Calculated properties

Q: What does harmonic transition-state theory on RPBE//rev-vdW-DF2 give for the reaction Ni(dmap)* + H* → Ni* + Hdmap* on Si-terminated NiSi2(111) (Hdmap: 1-dimethylamino-2-propanol, dmap: 1-dimethylamino-2-propoxide) (remark: the saddle is only one stage's, and another may be higher; DFT didn't follow the whole path)?
A: The log10 of the forward rate constant in s⁻¹ at 200 °C, per site at unit coverages is -2.4, the log10 of the forward rate constant in s⁻¹ at 300 °C, per site at unit coverages is 0.7, the log10 of the forward rate constant in s⁻¹ at 400 °C, per site at unit coverages is 2.8 and the log10 of the reverse rate coefficient in s⁻¹ per surface site at 300 °C, for unit coverages of the reacting species is 9.8.

Q: What does harmonic transition-state theory on rev-vdW-DF2 give for the decomposition of surface-bound CH3CHO to surface-bound CH2CHO and hydrogen adatom on Ru(0001) (remark: this method missed its lab check on barriers)?
A: The base-10 logarithm of the forward reaction rate constant in s⁻¹ at 200 °C is 11.9, the base-10 logarithm of the forward reaction rate constant in s⁻¹ at 300 °C is 12.1, the base-10 logarithm of the forward reaction rate constant in s⁻¹ at 400 °C is 12.2, the log10 of the reverse rate coefficient in s⁻¹ per surface site at 300 °C, for unit coverages of the reacting species is 6.9 and the log10 of the probability of reaction per surface impingement from the gas at 300 °C is 0.0.

Q: What does harmonic transition-state theory on optB88-vdW//rev-vdW-DF2 give for the surface step Mo(OH)Cl4* + H* ⟶ MoCl4* + H2O* on tetragonal MoSi2(112) terminated by Si (remark: the same calculation in rev-vdW-DF2 missed its lab check on barriers; the surface itself rearranges; the saddle is only one stage's, and another may be higher; DFT didn't follow the whole path)?
A: The log10 of the forward rate constant in s⁻¹ at 200 °C, per site at unit coverages is -3.7, the log10 of the forward rate constant in s⁻¹ at 300 °C, per site at unit coverages is -0.8, the log10 of the forward rate constant in s⁻¹ at 400 °C, per site at unit coverages is 1.3 and the log10 of the reverse rate coefficient in s⁻¹ per surface site at 300 °C, for unit coverages of the reacting species is 8.6.

Task: estimate the harmonic transition-state theory on optB88-vdW//rev-vdW-DF2 result for the surface step RhCl3* + Si* → RhCl2* + SiCl* on the (111) face of rhodium (remark: the same calculation in rev-vdW-DF2 missed its lab check on barriers; the barrier may be too low, as DFT didn't follow the whole path).
Answer: log10 of the forward rate constant in s⁻¹ at 200 °C, per site at unit coverages 9.6, log10 of the forward rate constant in s⁻¹ at 300 °C, per site at unit coverages 10.0, log10 of the forward rate constant in s⁻¹ at 400 °C, per site at unit coverages 10.3 and log10 of the reverse rate coefficient in s⁻¹ per surface site at 300 °C, for unit coverages of the reacting species 7.1

Task: estimate the harmonic transition-state theory on optB88-vdW//rev-vdW-DF2 result for the reaction Al(dmap)(CH3)* → Al(dmap)* + CH3* on Al/Ni-terminated NiAl(110) (dmap: 1-dimethylamino-2-propoxide) (remark: the same calculation in rev-vdW-DF2 missed its lab check on barriers).
Answer: base-10 logarithm of the forward reaction rate constant in s⁻¹ at 200 °C 1.0, base-10 logarithm of the forward reaction rate constant in s⁻¹ at 300 °C 3.1, base-10 logarithm of the forward reaction rate constant in s⁻¹ at 400 °C 4.6 and log10 of the reverse rate coefficient in s⁻¹ per surface site at 300 °C, for unit coverages of the reacting species 10.9

Task: estimate the harmonic transition-state theory on optB88-vdW//rev-vdW-DF2 result for the reaction Mo((CH3)3CN)2(N(CH3)2)2* → Mo(CH3C(CH2)(CH3)N)((CH3)3CN)(N(CH3)2)2* + H* on Mo(110) precovered with 3.4 C2H5 per nm² (1.75 nm² cell) (remark: the same calculation in rev-vdW-DF2 missed its lab check on clean surfaces' barriers; the layer rearranges into a higher form than its reference, and a lower one may exist; may be too fast, as any rise to the separated fragments isn't counted).
Answer: base-10 logarithm of the forward reaction rate constant in s⁻¹ at 200 °C 5.2, base-10 logarithm of the forward reaction rate constant in s⁻¹ at 300 °C 6.5, base-10 logarithm of the forward reaction rate constant in s⁻¹ at 400 °C 7.5 and log10 of the reactive sticking coefficient at 300 °C, neglecting site blocking by the layer 0.0

Q: What does harmonic transition-state theory on r2SCAN+rVV10//rev-vdW-DF2 give for the reaction AlH(CH3)2* → AlH(CH3)* + CH3* on Al-terminated RuAl(100) (remark: the same calculation in rev-vdW-DF2 missed its lab check on barriers; the saddle has no imaginary mode on a rigid slab)?
A: The base-10 logarithm of the forward reaction rate constant in s⁻¹ at 200 °C is 4.0, the base-10 logarithm of the forward reaction rate constant in s⁻¹ at 300 °C is 5.4, the base-10 logarithm of the forward reaction rate constant in s⁻¹ at 400 °C is 6.5, the log10 of the reverse rate coefficient in s⁻¹ per surface site at 300 °C, for unit coverages of the reacting species is 10.5 and the log10 of the probability of reaction per surface impingement from the gas at 300 °C is 0.0.

Q: What does harmonic transition-state theory on rev-vdW-DF2 give for decomposition of surface-bound CH2NH2 to CH2* and NH2* on Ru/Si-terminated CsCl-type RuSi (110) (remark: this method missed its lab check on barriers; the barrier may be too low, as DFT didn't follow the whole path)?
A: The base-10 logarithm of the forward reaction rate constant in s⁻¹ at 200 °C is 1.1, the base-10 logarithm of the forward reaction rate constant in s⁻¹ at 300 °C is 3.3, the base-10 logarithm of the forward reaction rate constant in s⁻¹ at 400 °C is 4.9 and the log10 of the reverse rate coefficient in s⁻¹ per surface site at 300 °C, for unit coverages of the reacting species is 5.3.

Q: What does harmonic transition-state theory on RPBE//rev-vdW-DF2 give for the decomposition of surface-bound WI3 to surface-bound WI2 and iodine adatom on W(110) (remark: a bond is so stretched that an adsorbate may be little more than its pieces)?
A: The base-10 logarithm of the forward reaction rate constant in s⁻¹ at 200 °C is 9.4, the base-10 logarithm of the forward reaction rate constant in s⁻¹ at 300 °C is 9.9, the base-10 logarithm of the forward reaction rate constant in s⁻¹ at 400 °C is 10.3 and the log10 of the reverse rate coefficient in s⁻¹ per surface site at 300 °C, for unit coverages of the reacting species is 8.4.

Q: What does harmonic transition-state theory on RPBE//rev-vdW-DF2 give for the surface step N2H4* + Cl* → NH2NH* + HCl* on the (111) face of iridium (remark: a lower minimum lies just before the saddle)?
A: The log10 of the forward rate constant in s⁻¹ at 200 °C, per site at unit coverages is 7.2, the log10 of the forward rate constant in s⁻¹ at 300 °C, per site at unit coverages is 8.5 and the log10 of the forward rate constant in s⁻¹ at 400 °C, per site at unit coverages is 9.4.

Task: estimate the harmonic transition-state theory on optB88-vdW//rev-vdW-DF2 result for the reaction Al(acac)(CH3)* → Al(acac)* + CH3* on Co(0001) (acac: acetylacetonate) (remark: the same calculation in rev-vdW-DF2 missed its lab check on barriers).
Answer: base-10 logarithm of the forward reaction rate constant in s⁻¹ at 200 °C 1.9, base-10 logarithm of the forward reaction rate constant in s⁻¹ at 300 °C 3.8, base-10 logarithm of the forward reaction rate constant in s⁻¹ at 400 °C 5.0 and log10 of the reverse rate coefficient in s⁻¹ per surface site at 300 °C, for unit coverages of the reacting species 3.1

Task: estimate the harmonic transition-state theory on r2SCAN+rVV10//rev-vdW-DF2 result for the reaction AlH2(acac)* → AlH(acac)* + H* on Ni(111) (acac: acetylacetonate) (remark: the same calculation in rev-vdW-DF2 missed its lab check on barriers; a bond is so stretched that an adsorbate may be little more than its pieces; a pose with a barely broken bond is lower).
Answer: base-10 logarithm of the forward reaction rate constant in s⁻¹ at 200 °C 12.9, base-10 logarithm of the forward reaction rate constant in s⁻¹ at 300 °C 12.9 and base-10 logarithm of the forward reaction rate constant in s⁻¹ at 400 °C 12.9